Calculated properties

| Compound | Symmetry | System | Method | Remark | Result |
|---|---|---|---|---|---|
| gas-phase reaction Ir(acac)(cod) + CH$_{3}$CH$_{2}$I → Ir(C$_{2}$H$_{5}$)(acac)(cod)I | - | acac: acetylacetonate, cod: 1,5-cyclooctadiene | transition-state theory with Eckart tunneling on ωB97M-V//ωB97X-D3(BJ) | this method missed its lab check on rates; may be far slower at low pressure; backside and radical paths weren't searched | log₁₀ of the rate coefficient in cm³ molecule⁻¹ s⁻¹ at 100 °C in the high-pressure limit -34.2; log₁₀ of the rate coefficient in cm³ molecule⁻¹ s⁻¹ at 200 °C in the high-pressure limit -30.3; log₁₀ of the rate coefficient in cm³ molecule⁻¹ s⁻¹ at 300 °C in the high-pressure limit -27.7; log₁₀ of the rate coefficient in cm³ molecule⁻¹ s⁻¹ at 400 °C in the high-pressure limit -25.9 |
| amorphous In-Ga-Zn-O (In:Ga:Zn = 1:3:2) | - | In atom (with a share of the trapped electrons; neighbours O at 2.09, 2.11 and 2.25 Å; nearest metal Zn at 2.56 Å; 2.18 Å from the defect) at an O vacancy holding one H (charge -1; as H on metal; the missing O was bonded to 2 In, 1 Ga and 1 Zn; nearest metals Ga at 2.1 Å, In at 2.2 Å, Zn at 2.2 Å, In at 2.4 Å and Zn at 3.2 Å) | r²SCAN | not checked against measurements; a learned potential made the glass; it may ionize in a larger cell; metals trap two of the electrons, and in HSE06 such forms are almost never as stable as charge +1; without the cell's charged background, about 0.2 eV higher per unit of positive charge; with the core hole its sign may differ | initial-state indium 1s core-electron binding energy minus its mean value in the film without defects -0.36 eV; ΔE$_{B}$(In 1s, initial state) with respect to the same site in the defect-free cell -0.05 eV |
| amorphous In-Ga-Zn-O (In:Ga:Zn = 1:3:6) | - | O atom (bonded to 1 Ga and 2 Zn; 2.85 Å from the defect) (the lower in coupling of 2 such) at interstitial H (charge -1; as H on metal; nearest metals Zn at 1.6 Å, Zn at 1.9 Å, Zn at 2.7 Å, Ga at 2.9 Å and Zn at 3.3 Å) | r²SCAN | such values missed their lab check; a learned potential made the glass; usually not the lowest form at this charge; includes a lasting rearrangement of the glass; the sign means little, as η is near 1 | nuclear quadrupole coupling constant C_Q of ¹⁷O -4.24 MHz; η (EFG) 0.94 |
| elementary step *SiH$_{2}$Cl → *SiH$_{2}$ + *Cl over Sc/Si-terminated ScSi(010) (lattice parameters ordered c < a < b) | - | - | optB88-vdW//rev-vdW-DF2 | not checked against measurements | ΔE of reaction with adsorbates at infinite separation -1.08 eV |
| solid Fe(C10H16NO2)(hmds) (C10H16NO2 has SMILES CC([O-])=CC(C)=NCC1CCCO1) | - | molecular crystal, sp. gr. P21/c, Z(primitive) = 4 | rev-vdW-DF2 | - | density 1.258 g cm⁻³; unique-axis lattice constant 9.357 angstrom |
| α-quartz SiO2 | P3221 | interstitial F, net spin 1 μB at charge 0 and 0 μB at charge -1 | HSE | such barriers missed their lab check, and real ones can be far lower | classical hole trapping barrier from configuration-coordinate potential energy curves, defect charge -1 before capture 0.32 eV; ΔE$_{b}$ for h⁺ capture (Marcus), initial charge state -1 0.02 eV |
| loss of one H atom from adsorbed Rh(CH$_{2}$CHCH$_{2}$)(CO)$_{2}$ to the Rh(100) surface, leaving Rh(CH$_{2}$CHCH)(CO)$_{2}$* and H* | - | - | harmonic transition-state theory on RPBE//rev-vdW-DF2 | it probably has a faster way to split | log10 k$_{f}$(200 °C) in s⁻¹ 10.1; log10 k$_{f}$(300 °C) in s⁻¹ 10.6; log10 k$_{f}$(400 °C) in s⁻¹ 11.0; 300 °C reverse rate constant per site at unit coverages, log10(k/s⁻¹) 7.8; log₁₀ of the surface reaction probability per collision from the gas phase at 300 °C 0.0 |
| reaction Ru(Me-amd)2(CO)2* → Ru(Me-amd)(CO)2* + Me-amd* on Al-terminated RuAl(100) precovered with 14.9 Al per nm² | - | 1.61 nm² cell, Me-amd: N,N'-dimethylacetamidinate | optB88-vdW//rev-vdW-DF2 | the same calculation in rev-vdW-DF2 missed its lab check on clean surfaces' barriers; the surface itself rearranges; the layer is metastable; DFT didn't follow the whole path | barrier height from the adsorbed reactant to the transition state 0.61 eV; energy of the activated complex relative to the reactant in the gas phase -1.92 eV |
| three-step thermal ALD of Ni2Al3 with NiCl2, AlCl3 and H2 pulses, in that order, on Al-terminated Ni2Al3(10-11) | - | doses: 10 Pa for 2 s then 100 Pa for 10 s then 100 Pa for 10 s, with 5 s purges | a mean-field microkinetic model on RPBE//rev-vdW-DF2 (worse than guessing on published processes) | this model missed its lab check; growth may be false or begin too cold, as the functionals may put it too far downhill; growth from the precursor alone may be false; no growth of Ni2Al3 | net growth per cycle (GPC) of Al at 100 °C -0.0071 atoms/nm²; net growth per cycle (GPC) of Ni at 100 °C 0.00 atoms/nm²; net growth per cycle (GPC) of Al at 200 °C -0.0055 atoms/nm²; net growth per cycle (GPC) of Ni at 200 °C 0.0085 atoms/nm²; net growth per cycle (GPC) of Al at 300 °C 0.00 atoms/nm²; net growth per cycle (GPC) of Ni at 300 °C 0.00 atoms/nm² |
| gas-phase oxidative addition Rh(MeCp) + CH3OH → RhH(CH3O)(MeCp) | - | - | ωB97X-D3(BJ) | - | Hirshfeld stockholder charge of the first reactant's rhodium atom 0.23 e; length of the oxygen–hydrogen bond that reacts in the second reactant 0.96 angstrom; Mayer bond order of the second reactant's reacting oxygen–hydrogen bond 0.98; Hirshfeld partial charge on the O atom of the second reactant -0.26 e |
| gaseous MgCp(SiMe3) | - | name: (cyclopentadienyl)(trimethylsilyl)magnesium | ωB97M-V//ωB97X-D3(BJ) | not checked against measurements | ionization energy without geometry relaxation 8.01 eV; adiabatic ionization energy 7.35 eV |
| a-In-Ga-O (cation ratio In:Ga = 1:1) | - | O atom (bonded to 3 In and 1 Ga; 2.86 Å from the defect) at an O vacancy holding two H (charge 0; as two H on metals; the missing O was bonded to 2 In and 1 Ga; nearest metals Ga at 1.7 Å, In at 2.2 Å, In at 2.2 Å, In at 3.6 Å and Ga at 3.7 Å) | HSE06 on r2SCAN geometries | such values missed their lab check; a learned potential made the glass | nuclear quadrupole coupling constant C_Q of ¹⁷O 1.67 MHz |
| rhombohedral LaAlO$_{3}$ | - | Mg–H defect pair (Mg$_{\mathrm{Al}}$–H$_{\mathrm{i}}$), charge 0, C1 symmetry, local vibrational mode: the highest of 4, mainly a stretch of O-H | r²SCAN | may depend on the cell's size and k-points | KE(defect H)/KE(mode) 0.93; fractional contribution to the kinetic energy of the mode from one oxygen atom located 0.99 Å from the defect hydrogen 0.07; angle between the c axis and the displacement of the defect H atom 46 deg |
| a-Ga-Zn-O (cation ratio Ga:Zn = 1:1) | - | O atom (neighbours Ga at 1.91 Å (which has 4 O), Ga at 1.92 Å (4 O), Ga at 1.98 Å (4 O); 2.19 Å from the defect) at an O vacancy (charge +2; the missing O was bonded to 3 Ga; nearest metals Ga at 1.8 Å, Ga at 1.8 Å, Ga at 2.3 Å, Zn at 3.3 Å and Zn at 3.4 Å) | r2SCAN with half a core hole | such values missed their lab check; a learned potential made the glass; includes a lasting rearrangement of the glass | O K-edge absorption onset shift relative to the same atom without the defect 0.22 eV; ΔE$_{centroid}$ (O K-edge XAS, relative to the same atom without the defect) -0.33 eV |
| amorphous In-Ga-Zn-O (In:Ga:Zn = 2:3:1) | - | Ga atom (neighbours O at 1.88, 1.95, 1.97 and 2.03 Å; H at 1.58 Å; nearest metal Ga at 2.99 Å; 1.58 Å from the defect) at an O vacancy holding two H (charge 0; as two H on metals; the missing O was bonded to 1 In, 2 Ga and 1 Zn; nearest metals Ga at 2.0 Å, Ga at 2.2 Å, In at 2.3 Å, Zn at 2.8 Å and Ga at 3.4 Å) | r²SCAN | such values missed their lab check; a learned potential made the glass; the sign means little, as η is near 1 | C_Q(⁷¹Ga) -29.3 MHz; η (EFG) 1 |
| CHOH on I-precovered Mo(110) (5.3 I/nm²) | - | slab cell with a surface area of 1.12 nm² | RPBE//rev-vdW-DF2 | the same calculation in rev-vdW-DF2 missed its lab check on clean surfaces | formation energy referenced to gas-phase CH$_{4}$, H$_{2}$O and H$_{2}$ 2.63 eV |
| baddeleyite (ZrO$_{2}$) | - | Sc atom occupying a Zr lattice site, charge 0, spin 1/2, about C1 symmetry, nucleus: Zr with 7 O at 2.05 to 2.26 Å, 2.26 Å from the atom with the most spin | PBEsol on HSE06 geometries | a lower, rearranged state exists; the isotropic part lacks core polarization | ⁹¹Zr dipolar hyperfine term T (A∥ = a$_{iso}$ + 2T) 0.30 MHz |
| ferroelectric Pca2_1 Hf$_{0.5}$Zr$_{0.5}$O$_{2}$(111) film sandwiched between Re(0001) electrodes under short-circuit conditions | - | film thickness 6 cation planes, ordered cation arrangement, misfit strain taken up by hcp Re, sharp interfaces, no domain walls, P measured from cubic fluorite | LDA on r2SCAN+rVV10 geometries | the same calculation in HSE06 missed its lab check | electron SBH at the interface on the tail side of the polarization vector 1.35 eV; electron barrier Φ$_{e}$ at the interface with positive bound polarization charge 1.49 eV; Φ$_{p}$ (P pointing away from the interface) 2.62 eV; Φ$_{p}$ (P pointing toward the interface) 2.48 eV |
| the fourth transition state in the aqueous cleavage of the Si-N bond of Si(NH2)2(OH)-N(SiH3)2 (a cluster model of silicon nitride) by HF with H3PO4 | - | 3 further explicit waters, etchant at 1 mol/L, its parts already together, associative path; at this point: Si-O breaks | ωB97M-V/SMD//B3LYP-D4 | - | Si-N Wiberg bond order (bond to the leaving group) 0.72; IAO net charge q(Si) of the central atom 1.84 e; IAO atomic charge on the departing N atom -1.34 e |
| reaction Hf(N(CH3)2)3(Cp)* → Hf(N(CH3)2)2(Cp)* + N(CH3)2* on Hf/N-terminated HfN(100) | - | - | r2SCAN+rVV10//rev-vdW-DF2 | the same calculation in rev-vdW-DF2 missed its lab check; only an estimate, as no saddle converged; the top lies below the separated reactants or products | barrier height from the adsorbed reactant to the transition state -0.02 eV; energy of the activated complex relative to the reactant in the gas phase -3.01 eV |
| low-density a-InGaZnO$_{4}$ model with ρ = 4.75 g·cm⁻³ | - | O atom (bonded to 1 In and 2 Ga; 3.68 Å from the defect) at an O vacancy holding one H (charge -1; as H on metal; the missing O was bonded to 3 In; nearest metals In at 1.7 Å, In at 1.7 Å, In at 2.2 Å, Zn at 3.1 Å and Zn at 3.3 Å) | HSE06 on r2SCAN geometries | such values missed their lab check; a learned potential made the glass; it may ionize in a larger cell; metals trap two of the electrons, and in HSE06 such forms are almost never as stable as charge +1 | nuclear quadrupole coupling constant C_Q of ¹⁷O 5.56 MHz |
| Si nitride Si-N bond cleavage by OH⁻ (SiF$_{3}$-N(SiH$_{3}$)$_{2}$ cluster, aqueous phase) | - | explicit solvation by 6 further H2O, 1 mol dm⁻³ etchant, by an associative mechanism | ωB97M-V/SMD//B3LYP-D4 | this method missed its lab check | ΔG of the reactant complex vs. separated reactants (25 °C) 28.7 kJ mol⁻¹; G(first intermediate, adduct) − G(separated reactants) at 25 °C -81.5 kJ mol⁻¹; ΔG(separated reactants → adduct Int2) at 25 °C -40.8 kJ mol⁻¹; ΔG(TS3, 3 H transfers) vs. separated reactants at 25 °C -0.9 kJ mol⁻¹; relative free energy ΔG of the adduct INT3 at 25 °C with the separated reactants as reference -65.2 kJ mol⁻¹; ΔG(separated reactants → product complex) at 25 °C -98.1 kJ mol⁻¹ |
| GaF$_{3}$(01-12) (5-fold-coordinated site) | - | ligand transfer F* + SOCl2 → Cl* + SOFCl, which hands Cl to a top Ga atom (originally bonded to 5 F), 2.01 nm² slab cell | ωB97M-V//r2SCAN+rVV10 | r2SCAN+rVV10 missed its lab check on barriers; the barrier may be largely the molecule's release from another site | intrinsic activation energy (relative to the adsorbed reactant) 1.00 eV; apparent activation barrier relative to the separated reactants -0.49 eV; reverse barrier from the adsorbed products 0.42 eV |
| amorphous SiO2 between Mo(110) electrodes with 1.8 more O per nm² | - | O atom (bonded to 2 Mo at 1.97 to 2.08 Å and 1 La at 2.21 Å; bonded to the added La; 1.3 Å outside the electrode's outer plane) at La on Mo's site (1.6 Å into the amorphous SiO2 from the electrode's outer plane) in a stack | LAK ΔSCF on r2SCAN geometries | atoms' shifts narrowly missed their lab check; one small model of the interface; the stack has a lower, rebuilt form; includes a wider rearrangement of the stack; atoms move off their sites; the oxide's binding energies are probably too high | O 1s CEBE (zero at E$_{F}$, scale calibrated to one measured line) 529.95 eV |